First-principles data

r²SCAN+rVV10 run on BaYSb (I4/mmm), face: (0 0 1) finished: mean surface energy of the equilibrium morphology = 0.56 J m⁻², surface area fraction of the dominant form on the equilibrium crystal shape = 45 %, flatness of the crystal's equilibrium form = 1.88, elongation of the equilibrium morphology = 1, formation energy E_f of 5 nm NPs = -0.861 eV per atom, {001} Wulff area fraction = 45 %
DFT-r2SCAN run on CrDy2GeO8 (I-4m2) finished: mean surface energy of the equilibrium morphology = 0.87 J m⁻², surface area fraction of the dominant form on the equilibrium crystal shape = 75 %, flatness of the crystal's equilibrium form = 1
DFT-r2SCAN run on BiO6RbRh2 (R-3) finished: mean surface energy of the equilibrium morphology = 0.60 J m⁻², surface area fraction of the dominant form on the equilibrium crystal shape = 50 %, flatness of the crystal's equilibrium form = 2.69, elongation of the equilibrium morphology = 1, sphericity (Wulff construction) = 0.78, formation energy E_f of 5 nm NPs = -1.090 eV per atom
DFT-r2SCAN run on CaZn2N2 (P-3m1) finished: mean surface energy of the equilibrium morphology = 0.97 J m⁻², surface area fraction of the dominant form on the equilibrium crystal shape = 65 %, flatness of the crystal's equilibrium form = 1.06, elongation of the equilibrium morphology = 1, sphericity (Wulff construction) = 0.90, formation energy E_f of 5 nm NPs = -0.446 eV per atom
r²SCAN+rVV10 run on BaNa2SnTe4 (I-42m), face: (0 0 1) finished: mean surface energy of the equilibrium morphology = 0.41 J m⁻², surface area fraction of the dominant form on the equilibrium crystal shape = 33 %, flatness of the crystal's equilibrium form = 1.01, elongation of the equilibrium morphology = 1, sphericity (Wulff construction) = 0.94, formation energy E_f of 5 nm NPs = -0.949 eV per atom
DFT-r2SCAN run on rock-salt OSr (Fm-3m) finished: mean surface energy of the equilibrium morphology = 0.62 J m⁻², flatness of the crystal's equilibrium form = 1, elongation of the equilibrium morphology = 1, formation energy E_f of 5 nm NPs = -2.876 eV per atom
DFT-r2SCAN run on S2TlTm (R-3m) finished: mean surface energy of the equilibrium morphology = 0.31 J m⁻², surface area fraction of the dominant form on the equilibrium crystal shape = 51 %, flatness of the crystal's equilibrium form = 2.6, elongation of the equilibrium morphology = 1, sphericity (Wulff construction) = 0.75, formation energy E_f of 5 nm NPs = -1.655 eV per atom
DFT-r2SCAN run on Al3S6Tm (I422) finished: mean surface energy of the equilibrium morphology = 0.33 J m⁻², surface area fraction of the dominant form on the equilibrium crystal shape = 72 %, flatness of the crystal's equilibrium form = 1, elongation of the equilibrium morphology = 2.46, sphericity (Wulff construction) = 0.80, formation energy E_f of 5 nm NPs = -1.393 eV per atom
DFT-r2SCAN run on Cd5N3Ti4 (P-3m1) finished: mean surface energy of the equilibrium morphology = 0.56 J m⁻², surface area fraction of the dominant form on the equilibrium crystal shape = 67 %, flatness of the crystal's equilibrium form = 3.96, elongation of the equilibrium morphology = 1, sphericity (Wulff construction) = 0.65, formation energy E_f of 5 nm NPs = -0.910 eV per atom
DFT-r2SCAN run on BBaGaO4 (C2/c) finished: mean surface energy of the equilibrium morphology = 0.49 J m⁻², surface area fraction of the dominant form on the equilibrium crystal shape = 45 %, flatness of the crystal's equilibrium form = 1.58, elongation of the equilibrium morphology = 2.6, sphericity (Wulff construction) = 0.75, formation energy E_f of 5 nm NPs = -2.599 eV per atom
DFT-r2SCAN run on CrErO6Sr3 (R-3c) finished: mean surface energy of the equilibrium morphology = 1.19 J m⁻², surface area fraction of the dominant form on the equilibrium crystal shape = 55 %, flatness of the crystal's equilibrium form = 1
DFT-r2SCAN run on Cd4NTi2 (P-3m1) finished: mean surface energy of the equilibrium morphology = 0.88 J m⁻², surface area fraction of the dominant form on the equilibrium crystal shape = 42 %, flatness of the crystal's equilibrium form = 1.63, elongation of the equilibrium morphology = 1, sphericity (Wulff construction) = 0.84, formation energy E_f of 5 nm NPs = -0.516 eV per atom
DFT-r2SCAN run on FLaTe (P4/nmm) finished: mean surface energy of the equilibrium morphology = 0.40 J m⁻², surface area fraction of the dominant form on the equilibrium crystal shape = 55 %, flatness of the crystal's equilibrium form = 2.06, elongation of the equilibrium morphology = 1, sphericity (Wulff construction) = 0.82, formation energy E_f of 5 nm NPs = -2.935 eV per atom
DFT-r2SCAN run on PtS (P42/mmc) finished: mean surface energy of the equilibrium morphology = 0.98 J m⁻², surface area fraction of the dominant form on the equilibrium crystal shape = 83 %, flatness of the crystal's equilibrium form = 1, elongation of the equilibrium morphology = 1.12, sphericity (Wulff construction) = 0.89, formation energy E_f of 5 nm NPs = -0.392 eV per atom
DFT-r2SCAN run on F2STh (Cmcm) finished: mean surface energy of the equilibrium morphology = 0.31 J m⁻², surface area fraction of the dominant form on the equilibrium crystal shape = 68 %, flatness of the crystal's equilibrium form = 5.39, elongation of the equilibrium morphology = 1.05, sphericity (Wulff construction) = 0.60, formation energy E_f of 5 nm NPs = -3.572 eV per atom
DFT-r2SCAN run on OSTh (P4/nmm) finished: mean surface energy of the equilibrium morphology = 0.89 J m⁻², surface area fraction of the dominant form on the equilibrium crystal shape = 41 %, flatness of the crystal's equilibrium form = 1.82, elongation of the equilibrium morphology = 1, sphericity (Wulff construction) = 0.88, formation energy E_f of 5 nm NPs = -3.222 eV per atom